Simulation summary

Within SevenNet-l3i5 (machine-learned potential), BaSrHfSnO6 in F-43m, no. 216 is found to have a V/N of 14.4 Å^3/atom.